{"formula": "the gas-phase abstraction Ir(Me-amd)(CO)2 + NH2 → Ir(CH3NC(CH2)NCH3)(CO)2 + NH3", "case": "Me-amd: N,N'-dimethylacetamidinate", "xc": "ωB97X-D3(BJ)", "entropy of the doublet transition state relative to the separated reactants at 298 K and 1 bar [J/(mol K)]": -143.1, "ΔZPVE from the separated reactants to the doublet TS [kJ mol⁻¹]": -1.7}
{"formula": "third intermediate in the aqueous cleavage of the Si-O bond of SiF3-OAl(OH)2(H2O) (a cluster model of a silicate of Al) by HF2⁻", "case": "3 further explicit waters, etchant at 1 mol/L, associative path; at this point: adduct", "xc": "B3LYP-D4/C-PCM", "Si-O bond distance (bond to the leaving group) [Å]": 1.827}
{"formula": "HfSi(210) surface reaction SiHBr₂* → SiBr₂* + H* (Si-terminated slab, cell edges b < c < a)", "xc": "rev-vdW-DF2", "remark": "not checked against measurements", "energy of reaction with all species adsorbed separately [eV]": 0.12}
{"formula": "amorphous In-Zn oxide (In:Zn = 1:3)", "case": "O atom (bonded to 2 In and 2 Zn; 3.11 Å from the defect) at an O vacancy holding two H (charge +2; as one H on metal and a hydroxyl; the missing O was bonded to 1 In and 3 Zn; nearest metals In at 1.9 Å, Zn at 2.2 Å, Zn at 2.2 Å, Zn at 2.3 Å and In at 3.3 Å)", "xc": "HSE06 on r²SCAN geometries", "remark": "such values missed their lab check; a learned potential made the glass", "¹⁷O quadrupolar coupling constant C_Q [MHz]": -2.97}
{"formula": "HfZrO4", "sg": "Pc", "case": "La on Zr's site next to N on O's site, an ordered alloy, in its lowest form at each charge", "xc": "HSE06", "remark": "not checked against measurements", "relaxation volume for q = +1, E_F at the VBM [Å³]": 17.8, "ΔV_rel (q = +1, E_F = E_C) [Å³]": 19.5}
{"formula": "non-crystalline Ga-Zn oxide of metal composition Ga:Zn = 1:2", "case": "Zn atom (bonded to 3 O; to 4 O without the defect; 2.44 Å from the defect) at an O vacancy holding one H (charge +1; as H on metal; the missing O was bonded to 1 Ga and 2 Zn; nearest metals Ga at 1.8 Å, Zn at 1.9 Å, Zn at 2.4 Å, Zn at 3.3 Å and Zn at 3.4 Å)", "xc": "r2SCAN", "remark": "such values missed their lab check; a learned potential made the glass", "⁶⁷Zn quadrupolar coupling constant C_Q [MHz]": 57.5, "electric field gradient asymmetry parameter": 0.12}
{"formula": "pristine (110) facet of Cu", "case": "ordered monolayer of the phosphonic acid C12H27O3P (R-PO(OH)2 → RPO3H* + ½ H2, R = dodecyl), coverage 3.72 molecules nm⁻², 1 per surface cell", "xc": "optB88-vdW on rev-vdW-DF2 geometries", "remark": "not checked against measurements; noisy by about 0.05 eV", "substrate work function before coating [eV]": 4.77}
{"formula": "β-Si₃N₄ (0001) surface with NH₂ and NH densities of 6.0 and 6.0 nm⁻², respectively", "case": "reaction N-H* + SiHCl3 → N-SiHCl2* + HCl (first ligand exchange), 1.50 nm² surface cell", "xc": "transition-state theory on ωB97M-V//r²SCAN+rVV10 with a CCSD(T) cluster correction", "remark": "r2SCAN+rVV10 missed its lab check on barriers; a lower path may exist", "log k (base 10, s⁻¹) referenced to the adsorbed state, T = 300 °C": 7.5, "log k (base 10, s⁻¹) referenced to the adsorbed state, T = 400 °C": 8.1}
{"formula": "otherwise clean Si0.5Ge0.5(001)-2×1, strained to the lattice of Si (−2.0%)", "case": "reaction SiH2CH3* → SiH2* + CH3* (decomposition of an adsorbed fragment; the group's CH3 moves to a surface Si atom that is two bonds from its site, and its Si atom bonds to a surface Ge atom that is two bonds from its site) at the two atoms of one dimer (Si-SiH2CH3 and Si-H), 2.36 nm² cell", "xc": "HSE06-D3(BJ)//r²SCAN+rVV10", "remark": "not checked against measurements; one random arrangement of the alloy; the reference surface relaxed to a lower form", "ΔE_r to the product at the lowest-energy site found [eV]": -0.39}
{"formula": "short-circuited TiN(111)/HfO₂(001)/TiN(111) capacitor with a polar Pca2_1 film and Ti-terminated electrodes", "case": "8 cation planes thick, rock-salt TiN strained to fit the film, abrupt single-domain model, polarization counted from cubic fluorite, with 1/2 O added and 1/2 H added for each outermost cation at its top interface, polarized away from the top interface", "xc": "RPBE on r²SCAN+rVV10 geometries", "remark": "the same calculation in HSE06 missed its lab check", "electron barrier height for polarization directed away from the interface [eV]": 1.04, "n-type SBH (polarization into the interface) [eV]": 1.18, "hole barrier height for polarization directed away from the interface [eV]": 3.53, "p-type Schottky barrier with polarisation pointing towards the interface [eV]": 3.39}
{"formula": "the aqueous cleavage of the Si-N bond of SiF2-NH in the ring SiF2NH(SiH2NH)3 (a cluster model of silicon nitride) by H3PO4", "case": "3 further explicit waters, etchant at 1 mol/L, associative path", "xc": "LC-ωPBE-D3(BJ)/SMD//B3LYP-D4", "remark": "this method missed its lab check; the change with temperature is unreliable; ωB97M-V's Si-N barriers are far below those from measured etch rates", "log10 of the per-bond transition state theory rate in s⁻¹ at 80 °C in 1 M etchant": 4.4, "log10 of the per-bond transition state theory rate in s⁻¹ at 160 °C in 1 M etchant": 3.9}
{"formula": "pristine Ru(0001) slab", "case": "band of the wag of H bonded to B and Ru (the higher in wavenumber of 2 such; one mode per cell) at the reacting site after the step BH3 → BH2* + H*, cell area 1.0 nm²", "xc": "PBEsol", "remark": "not checked against measurements; the product may have lower forms", "out-of-plane IR intensity per cell [km/mol]": 0.2}
{"formula": "NiSi₂", "sg": "Fm3̄m, no. 225", "case": "copper diffusing by the vacancy mechanism, substituting for Ni, as a complex with a vacant Ni site", "xc": "PBEsol on r²SCAN geometries", "remark": "not checked against measurements; an upper bound; activation energies built on it missed their lab check", "3D migration barrier [eV]": 3.18, "maximum saddle-point energy of the dopant-moving jumps, with the lowest dopant–vacancy pair as zero [eV]": 2.49}
{"formula": "AlN", "case": "beryllium–zinc defect pair (Be_Al–Zn_Al), charge -1, spin 1/2, about Cs symmetry, nucleus: N with 3 Al at 1.85 to 1.86 Å and 1 Zn at 1.96 Å, 3.32 Å from the atom with the most spin", "xc": "DD-PBE0 on HSE06 geometries", "isotropic hyperfine parameter A_iso of ¹⁴N [MHz]": 1.25, "¹⁴N anisotropic hyperfine constant b (A∥ = a + 2b) [MHz]": 1.96, "¹⁴N NQCC [MHz]": 0.84, "site spin magnetisation (Voronoi-cell integration) [electrons]": 0.035}
{"formula": "the aqueous cleavage of the Si-Ge bond of Si(OH)-Ge at a corner of a ten-atom cage cut from silicon and capped with H, as on a (111) face, with Si elsewhere (a cluster model of SiGe) by HF", "case": "3 further explicit waters, etchant at 1 mol/L, associative path", "xc": "PBE0-D3(BJ)/SMD//B3LYP-D4", "remark": "this method missed its lab check; rough, as its top isn't a saddle; ωB97M-V's barriers for Ge and SiGe are far above those from measured etch rates", "ΔG‡ at 25 °C (maximum rise in G from the reactants or any prior minimum) [kJ mol⁻¹]": 70.4, "log10 of the per-bond transition state theory rate in s⁻¹ at 25 °C in 1 M etchant": 0.5}
{"formula": "a single Nb adatom at a B step (with a triangular microfacet) of Pt(111)", "xc": "transition-state theory on PBEsol", "remark": "the same calculation in r2SCAN+rVV10 missed its lab check on barriers; the adatom is metastable, as it's lower once it enters or rearranges the surface", "intralayer hop rate per path on the terrace, 25 °C [s⁻¹]": 1.3e+09, "intralayer hop rate per path on the terrace, 100 °C [s⁻¹]": 6.6e+09, "intralayer hop rate per path on the terrace, 250 °C [s⁻¹]": 4.2e+10, "intralayer hop rate per path on the terrace, 400 °C [s⁻¹]": 1.2e+11}
{"formula": "non-crystalline In-Zn oxide of metal composition In:Zn = 1:2", "case": "O atom (bonded to 2 In and 2 Zn; 3.35 Å from the defect) at an O vacancy holding one H (charge +1; as H on metal; the missing O was bonded to 2 In and 2 Zn; nearest metals Zn at 1.9 Å, In at 2.0 Å, Zn at 2.3 Å, In at 2.4 Å and Zn at 3.3 Å)", "xc": "r2SCAN", "remark": "not checked against measurements; a learned potential made the glass; without the cell's charged background, about 0.2 eV higher per unit of positive charge; with the core hole its sign may differ", "initial-state O 1s core-level shift (CLS) from the mean O binding energy in the defect-free film [eV]": 0.11, "O 1s binding energy shift without final-state effects, relative to the same atom in the absence of the defect [eV]": -0.16}
{"formula": "NbSi2", "sg": "P6222", "case": "dissolved Ni, rich limits set by the pure elements or spontaneous vacancies, ignoring other compounds", "xc": "PBEsol on r²SCAN geometries", "remark": "the same calculation in r2SCAN missed its lab check; this route is in doubt", "activation energy for Nb-vacancy-mediated diffusion at equilibrium under Nb-rich conditions, referenced to the most stable site [eV]": 10.52, "activation energy for Nb-vacancy-mediated diffusion at equilibrium under Si-rich conditions, referenced to the most stable site [eV]": 6.31}
{"formula": "initially bare W(110), then modified (added Cl: 4.7 per nm²)", "case": "recoil ejection of W from the surface, kick along the outward normal to the W atom, which has 10 W-W and 2 W-Cl bonds to the surface and lies 1.83 Å below the highest atom, 0.85 nm² cell at 0 K, one trajectory after a recoil of 13.31 eV", "xc": "r²SCAN molecular dynamics", "local moment μ_W (within atomic spheres, t = 15.08 fs) [μ_B]": 0.00, "local moment μ_W (within atomic spheres, t = 31.74 fs) [μ_B]": 1.16, "local moment μ_W (within atomic spheres, t = 47.96 fs) [μ_B]": 2.29, "local moment μ_W (within atomic spheres, t = 70.16 fs) [μ_B]": 3.42, "local moment μ_W (within atomic spheres, t = 95.94 fs) [μ_B]": 3.92, "local moment μ_W (within atomic spheres, t = 122.73 fs) [μ_B]": 4.18}
{"formula": "a shorted capacitor of polar (Pca21) Hf0.5Zr0.5O2 (111) between Rh(111) electrodes", "case": "6 cation planes thick, ordered alloy, fcc Rh strained to fit the film, abrupt single-domain model, polarization counted from cubic fluorite, with 1/2 O added and 1/2 H added for each outermost cation at its top interface, polarized toward the top interface", "xc": "PBEsol on r²SCAN+rVV10 geometries", "remark": "the same calculation in HSE06 missed its lab check", "electron barrier height for polarization directed away from the interface [eV]": 1.86, "n-type SBH (polarization into the interface) [eV]": 2.24, "hole barrier height for polarization directed away from the interface [eV]": 2.16, "p-type Schottky barrier with polarisation pointing towards the interface [eV]": 1.78}
{"formula": "hexagonal Laves phase YOs₂", "xc": "TASK", "remark": "not checked against measurements; the lattice has imaginary phonons at 295 K in one or more functionals", "ballistic-limit conductance per cross-sectional area, current crossing the (0001) plane [×10¹⁵ S/m²]": 0.801, "ballistic-limit conductance per cross-sectional area, current crossing the (101̄0) plane [×10¹⁵ S/m²]": 0.588, "ballistic-limit conductance per cross-sectional area, current crossing the (112̄0) plane [×10¹⁵ S/m²]": 0.598, "ballistic-limit conductance per cross-sectional area, current crossing the (101̄1) plane [×10¹⁵ S/m²]": 0.688, "orientation-averaged ballistic conductance per unit area [×10¹⁵ S/m²]": 0.703}
{"formula": "α-quartz SiO₂", "sg": "P3₂21, no. 154", "case": "germanium–nitrogen defect pair (Ge_Si–N_O), most stable geometry for each charge state", "xc": "r2SCAN", "remark": "the supercell may bias an open shell's anisotropy; not checked against measurements", "strain derivative of the defect formation energy, dE_f/dε, for biaxial tension in the (001) plane, q = +1, E_F at the VBM [meV/%]": -6, "dE_f/dε for uniaxial stress ∥ [100] (ε > 0 in tension, q = +1, E_F = E_VBM, min. over orientations) [meV/%]": -19, "maximum strain derivative of the defect formation energy over orientations, uniaxial tension along [100], charge state +1, Fermi level at the VBM [meV/%]": 7}
{"formula": "gas-phase reaction Ta(CH₃)(NH₂)₂Cl₂ + NH₃ → Ta(NH₂)₃Cl₂ + CH₄", "xc": "ωB97X-D3(BJ)", "Δ_rS(298 K, 1 bar) [J/(mol K)]": -25.7, "zero-point energy correction to the reaction enthalpy [kJ mol⁻¹]": 2.9}
{"formula": "Ta2Si", "sg": "I4/mcm", "case": "free-standing 1.6 nm thick (110) film, 15 atomic layers, both faces Ta-terminated and cut 0.75 Å above the next Si layer", "xc": "r2SCAN", "remark": "this method missed its lab check on elements' work functions", "electron work function [eV]": 4.03}